Computed values

Within r2SCAN+rVV10 with HSE06 band edges, N on Se's site in SiSe2 in P21/c (site 4e at 0.49 0.19 0.73) (remark: further charges may be stable) is found to have a (0/-1) thermodynamic transition level above the valence band edge of 0.90 eV and a (0/-1) thermodynamic transition level below the conduction band edge of 2.34 eV.